Calculated properties

Formula & Space group & Theory & Bulk modulus [GPa] \\
\hline
Ca6 N1 Zn16 & No. 229 & DFT (r2SCAN) & 65 \\